Crystal & System & Functional & Remark & C_Q(²H) [MHz] & Asymmetry parameter of the nuclear quadrupole interaction \\
\hline
amorphous ternary oxide containing gallium and zinc in a mole ratio of 1 to 5 & H atom (neighbours Zn at 1.69 Å (which has 3 O), Zn at 1.88 Å (4 O); nearest O at 2.58 and 2.71 Å) at an O vacancy with one H 2.8 Å away (charge -1; as H on metal; the missing O was bonded to 1 Ga and 2 Zn; the metals nearest to the vacant site are Zn at 1.5 Å, Ga at 1.6 Å, Zn at 1.9 Å, Zn at 3.2 Å and Zn at 3.5 Å) & LAK on r2SCAN geometries & such values missed their lab check, which had only other elements; a learned potential made the glass; metals trap two of the electrons, and in HSE06 such forms are almost never as stable as charge +1 & 0.040 & 0.72 \\
amorphous In-Ga-Zn oxide (In:Ga:Zn = 1:3:6) & H atom (neighbours Ga at 1.67 Å (which has 3 O), Ga at 1.68 Å (3 O); nearest O at 2.65 and 2.77 Å) at an O vacancy holding two H (charge 0; as two H on metals; the missing O was bonded to 2 Ga and 1 Zn; nearest metals Ga at 1.8 Å, Ga at 1.9 Å, Zn at 2.5 Å, Ga at 2.6 Å and Zn at 3.2 Å) & r2SCAN & such values missed their lab check, which had only other elements; a learned potential made the glass & 0.085 & 0.25 \\
amorphous ternary oxide containing indium and gallium in a mole ratio of 1 to 1 & H atom (of a hydroxyl; nearest O at 1.019 and 1.59 Å; its O has In at 2.22 Å (which has 5 O), In at 2.23 Å (5 O), In at 2.23 Å (6 O)) at interstitial H (charge +1; as a hydroxyl; nearest metals Ga at 2.4 Å, In at 2.6 Å, In at 2.6 Å, In at 2.7 Å and In at 2.9 Å) & LAK on r2SCAN geometries & such values missed their lab check, which had only other elements; a learned potential made the glass & 0.145 & 0.02 \\
amorphous ternary oxide containing indium and zinc in a mole ratio of 2 to 1 & H atom (neighbours Zn at 1.59 Å (which has 4 O), Zn at 2.25 Å (5 O); nearest O at 2.67 and 2.73 Å) at interstitial H (charge -1; as H on metal; nearest metals Zn at 1.6 Å, Zn at 2.2 Å, Zn at 2.7 Å, In at 2.8 Å and Zn at 3.0 Å) & HSE06 on r2SCAN geometries & such values missed their lab check, which had only other elements; a learned potential made the glass; usually not the lowest form at this charge; includes a lasting rearrangement of the glass & 0.062 & 0.05 \\
amorphous ternary oxide containing indium and gallium in a mole ratio of 2 to 1 & H atom (neighbours Ga at 1.58 Å (which has 3 O), In at 2.20 Å (5 O); nearest O at 2.54 and 2.65 Å; H at 2.15 Å) at an O vacancy holding two H (charge 0; as two H on metals; the missing O was bonded to 2 In and 2 Ga; nearest metals Ga at 2.0 Å, Ga at 2.0 Å, In at 2.6 Å, In at 2.6 Å and Ga at 3.5 Å) & LAK on r2SCAN geometries & such values missed their lab check, which had only other elements; a learned potential made the glass & 0.083 & 0.11 \\
amorphous indium gallium zinc oxide with an atomic ratio of In:Ga:Zn = 2:1:1 & H atom (neighbours In at 1.75 Å (which has 4 O); nearest O at 2.59 and 2.73 Å; H at 2.29 Å) at two interstitial H from a split H2 (charge 0; as one H on metal and a hydroxyl; the metals nearest to either H are In at 1.7 Å, Zn at 2.5 Å, Ga at 2.6 Å, In at 2.6 Å and Ga at 3.0 Å) & r2SCAN & such values missed their lab check, which had only other elements; a learned potential made the glass; the structure isn't a minimum in HSE06 & 0.054 & 0.10 \\
amorphous indium gallium zinc oxide with an atomic ratio of In:Ga:Zn = 2:1:2 & H atom (neighbours Ga at 1.61 Å (which has 3 O), Zn at 1.86 Å (4 O); nearest O at 2.78 and 2.83 Å) at an O vacancy holding one H (charge +1; as H on metal; the missing O was bonded to 2 Ga and 1 Zn; nearest metals Ga at 1.7 Å, Zn at 2.1 Å, Ga at 2.8 Å, Zn at 2.9 Å and In at 3.4 Å) & HSE06 on r2SCAN geometries & such values missed their lab check, which had only other elements; a learned potential made the glass; includes a lasting rearrangement of the glass & 0.079 & 0.13 \\
amorphous ternary oxide containing indium and zinc in a mole ratio of 1 to 1 & H atom (neighbours Zn at 1.67 Å (which has 3 O), In at 1.93 Å (5 O); nearest O at 2.71 and 2.79 Å) at an O vacancy holding two H (charge 0; as two H on metals; the missing O was bonded to 3 In; nearest metals In at 1.9 Å, In at 2.3 Å, In at 2.4 Å, Zn at 3.2 Å and Zn at 3.3 Å) & HSE06 on r2SCAN geometries & such values missed their lab check, which had only other elements; a learned potential made the glass; includes a lasting rearrangement of the glass & 0.065 & 0.29 \\
amorphous indium gallium zinc oxide with an atomic ratio of In:Ga:Zn = 5:1:6 & H atom (neighbours Zn at 1.61 Å (which has 3 O), Zn at 1.76 Å (3 O); nearest O at 2.71 and 2.79 Å) at an O vacancy holding two H (charge 0; as two H on metals; the missing O was bonded to 1 In and 2 Zn; nearest metals Zn at 1.9 Å, In at 2.1 Å, Zn at 2.1 Å, Zn at 2.8 Å and Zn at 3.0 Å) & LAK on r2SCAN geometries & such values missed their lab check, which had only other elements; a learned potential made the glass; includes a lasting rearrangement of the glass & 0.086 & 0.09 \\
amorphous indium gallium zinc oxide with an atomic ratio of In:Ga:Zn = 3:1:1 & H atom (neighbours Zn at 1.75 Å (which has 3 O), In at 1.83 Å (4 O); nearest O at 2.50 and 2.54 Å) at an O vacancy holding two H (charge 0; as two H on metals; the missing O was bonded to 4 In; nearest metals In at 2.1 Å, In at 2.2 Å, In at 2.4 Å, In at 2.6 Å and In at 3.8 Å) & HSE06 on r2SCAN geometries & such values missed their lab check, which had only other elements; a learned potential made the glass; the structure isn't a minimum in HSE06 & 0.063 & 0.21 \\
amorphous indium gallium zinc oxide with an atomic ratio of In:Ga:Zn = 5:1:3 & H atom (neighbours Zn at 1.64 Å (which has 3 O), Zn at 1.73 Å (4 O); nearest O at 2.61 and 2.74 Å) at an O vacancy holding one H (charge -1; as H on metal; the missing O was bonded to 2 In and 2 Zn; nearest metals In at 1.6 Å, In at 2.0 Å, Zn at 2.1 Å, Zn at 3.2 Å and Zn at 3.5 Å) & LAK on r2SCAN geometries & such values missed their lab check, which had only other elements; a learned potential made the glass; metals trap two of the electrons, and in HSE06 such forms are almost never as stable as charge +1 & 0.067 & 0.37 \\
amorphous indium gallium zinc oxide with an atomic ratio of In:Ga:Zn = 1:4:1 & H atom (of a hydroxyl; nearest O at 1.002 and 1.67 Å; its O has Ga at 1.89 Å (which has 5 O), Ga at 1.90 Å (4 O)) at interstitial H (charge -1; as a hydroxyl; nearest metals Ga at 2.3 Å, Ga at 2.4 Å, Ga at 2.6 Å, Ga at 2.7 Å and Ga at 2.8 Å) & r2SCAN & such values missed their lab check, which had only other elements; a learned potential made the glass; metals trap two of the electrons, and in HSE06 such forms are almost never as stable as charge +1; includes a lasting rearrangement of the glass & 0.186 & 0.12 \\
amorphous ternary oxide containing gallium and zinc in a mole ratio of 1 to 1 & H atom (neighbours Ga at 1.61 Å (which has 3 O), Zn at 1.82 Å (3 O); nearest O at 2.80 and 2.80 Å) at an O vacancy holding two H (charge 0; as two H on metals; the missing O was bonded to 1 Ga and 2 Zn; nearest metals Ga at 1.8 Å, Zn at 2.0 Å, Zn at 2.1 Å, Zn at 2.8 Å and Zn at 3.7 Å) & r2SCAN & such values missed their lab check, which had only other elements; a learned potential made the glass & 0.080 & 0.20 \\
amorphous ternary oxide containing gallium and zinc in a mole ratio of 5 to 1 & H atom (of a hydroxyl; nearest O at 0.994 and 1.62 Å; its O has Ga at 1.87 Å (which has 5 O), Ga at 1.94 Å (5 O)) at interstitial H (charge +1; as a hydroxyl; nearest metals Ga at 2.4 Å, Ga at 2.4 Å, Ga at 2.6 Å, Zn at 2.7 Å and Zn at 3.1 Å) & LAK on r2SCAN geometries & such values missed their lab check, which had only other elements; a learned potential made the glass & 0.198 & 0.17 \\
amorphous ternary oxide containing indium and gallium in a mole ratio of 1 to 2 & H atom (of a hydroxyl; nearest O at 1.003 and 1.65 Å; its O has Ga at 1.91 Å (which has 5 O), Ga at 2.07 Å (5 O), In at 2.31 Å (6 O)) at interstitial H (charge +1; as a hydroxyl; nearest metals Ga at 2.3 Å, Ga at 2.5 Å, Ga at 2.6 Å, In at 2.8 Å and In at 2.9 Å) & r2SCAN & such values missed their lab check, which had only other elements; a learned potential made the glass & 0.181 & 0.02 \\
amorphous InGaZnO4 & H atom (neighbours Zn at 1.64 Å (which has 3 O), In at 2.08 Å (6 O); nearest O at 2.41 and 2.65 Å) at an O vacancy with one H 4.2 Å away (charge -1; as H on metal; the missing O was bonded to 2 In, 1 Ga and 1 Zn; the metals nearest to the vacant site are In at 1.6 Å, In at 2.0 Å, Zn at 2.2 Å, Ga at 3.3 Å and Ga at 3.4 Å) & r2SCAN & such values missed their lab check, which had only other elements; a learned potential made the glass; metals trap two of the electrons, and in HSE06 such forms are almost never as stable as charge +1 & 0.071 & 0.06 \\